compound & space group & case & theory & remark & result \\
\hline
Ni₈RhW₂ & C2/m, #12 & - & MACE-MPA-0 (machine-learned potential) & without LO-TO splitting & highest-frequency Γ mode without LO–TO splitting 239 1/cm \\
NbSi7C8 & P3m1 & - & PET-OMat-S (machine-learned potential) & - & single-crystal elastic constant C44 95.96 GPa; Poisson's ratio (Hill) 0.223; polycrystalline longitudinal sound velocity 10.27 km/s; polycrystalline shear wave velocity 6.128 km/s; θ_D from elastic constants 909.0 K \\
MnGe₂ & I4/mcm, #140 & - & DFT (r2SCAN) & doubtful & volume per atom 14.9 Å³/atom \\
Ni₃Pt₂Ru₃Mn₂ & P4/mmm, #123 & - & WC & doubtful: it includes the strain energy of another functional's geometry & ΔE_f 0.06 eV per atom \\
SnRb₂H₅F & I4mm, #107 & - & hybrid DFT (HSE06) & - & ΔE_f -0.51 eV per atom \\
RuRbCsCl₄Br₂ & I4̄m2, #119 & - & HSEsol & - & magnetic moment 0.22 μB/atom \\
Ti2SiN & R-3m & - & DFT-PBEsol & - & volume per atom 12.3 Å³/atom \\
Mg5Se4Te & I4/mmm & - & DFT-PBEsol & - & median energy of optical excitations 5.100 eV \\
C₆H₄F₄Br₂N₂ & P1̄, #2 & - & DFT (LDA) & doubtful & effective mass of electrons 7.67 m₀ \\
RuCoSb₂ & P2₁/m, #11 & - & DFT (r2SCAN) & - & electronic DOS in a window of about ±0.2 eV centered on the Fermi energy 0.371 states/eV per atom \\
Zn₃Pb₃SeTe₅ & P2/m, #10 & - & PET-OMAD-S (machine-learned potential) & - & VRH shear modulus G 18.33 GPa; aggregate Young's modulus Y (VRH) 48.93 GPa; Poisson's ratio (Hill) 0.335; polycrystalline longitudinal sound velocity 3.059 km/s; polycrystalline shear wave velocity 1.525 km/s; θ_D from elastic constants 169.9 K \\
Hg₂Pb₃S₃Te₂ & I4̄m2, #119 & in the Cd₃Hg₂S₃Te₂ lattice & DFT-PBEsol & - & theoretical direct band gap 0.498 eV \\